Calculated properties

2H-WSe<sub>2</sub>, tantalum–nitrogen complex (Ta<sub>W</sub>–N<sub>Se</sub>), 2H polytype, at the measured lattice, charge 0, Cs symmetry
functional: DFT-HSE06
average N–W bond length over 2 bonds to the defect N: 1.983 Å